DFT results

Q: What does DFT (PBEsol) give for monoclinic Ta2Nb4CN5 (C2/m, #12) (remark: without LO-TO splitting)?
A: The ω_max(Γ) is 738 1/cm.

Q: What does HSE06 hybrid DFT give for wurtzite MgSe (P63mc)?
A: The theoretical energy band gap is 3.64 eV.
In the lab, MgSe (zincblende, F-43m) shows a band gap of 4.0 eV.

Task: estimate the HSEsol result for the (10-11) surface of GdGa2 (P6/mmm) (10.8 Å film).
Answer: theoretical energy band gap 0.00 eV

Task: estimate the PET-MAD-S 1.6 (machine-learned potential) result for a Sb substitutional on W (SbW) in hexagonal TaWSe4 (P-6m2, #187) (site fraction 1/4) (remark: doubtful: it includes the strain energy of another functional's geometry).
Answer: substitutional energy 3.52 eV

Q: What does HSE06 hybrid DFT give for Hf2Ta3Nb3C8 (C2/m)?
A: The average DOS within approximately ±0.4 eV of the Fermi level is 0.259 states/eV per atom.

Task: estimate the optB88-vdW result for monoclinic ordered Si0.5Ge0.5N2 (P21/c, #14) (remark: doubtful: it includes the strain energy of another functional's geometry).
Answer: energy of mixing ΔE_mix (reference states: SiN2 and GeN2, both in space group Pa-3) 21.08 meV per atom

Q: What does r2SCAN meta-GGA give for a vanadium substitutional on Mo in monoclinic Rb2MoO2S2 (C2/c, #15) (site fraction 1/4)?
A: The substitutional energy is 0.16 eV.

Task: estimate the HSE06 hybrid DFT result for Ga substituting for Si (site 1 of 3) in GeSi6 (I41/amd) (4.17% Ga).
Answer: theoretical maximum bandgap in the neighbourhood of the Fermi energy 0.723 eV and theoretical ε(lowest unoccupied) − ε(highest occupied) 0.000 eV